Calculated properties

## LiZrRuBi (F-43m)
r2SCAN results
orientation-averaged phonon thermal conductivity at 300 K: 8.933 W/m-K
direction-averaged lattice contribution to the thermal conductivity at 300 K with every element isotopically pure: 9.252 W/m-K

## GaAlN2 (Pmc21), under biaxial strain of -2% in the (001) plane
HSE06 results
calculated band gap E_g: 4.56 eV

## Sr2CaRuO6 (I4/m)
rev-vdW-DF2 results
atomic volume: 13.6 Å3/atom

## Cd5SeTe4 (R3m)
r2SCAN+D3(BJ)-ATM results
atomic volume: 33.4 Å3/atom